DFT results

Within r2SCAN on HSE06 geometries, Hf on Al's site next to N on O's site in alpha-Al2O3 (space group R-3c) (charge +1, spin 1/2, about C1 symmetry, nucleus: Al with 5 O at 1.81 to 2.04 Å and 1 N at 1.93 Å, 1.93 Å from the atom with the most spin) (remark: the sign means little, as η is near 1) is found to have a quadrupole coupling eQVzz/h of ²⁷Al of 4.21 MHz. Within DD-PBE0 on HSE06 geometries, vanadium replacing aluminum in aluminum nitride (charge -1, spin 3/2, about C1 symmetry, nucleus: Al with 4 N at 1.86 to 1.91 Å, 3.03 Å from the atom with the most spin) (remark: the sign means little, as η is near 1) is found to have a quadrupole coupling eQVzz/h of ²⁷Al of -1.49 MHz.